crystal, space group, functional, result, lab value
barium azide (Ba(N3)2), "P2_1/m, no. 11", BLYP, ion-clamped dielectric constant 2.88, -
chalcopyrite copper gallium telluride, -, B3LYP, isotropic shear modulus 25.7 GPa; E (polycrystalline average) 64.5 GPa; isotropic transverse contraction ratio 0.253; C11 65.9 GPa; C12 31.5 GPa; C13 32.4 GPa, "Young's modulus 60.4 GPa (chalcopyrite, ultrasound)"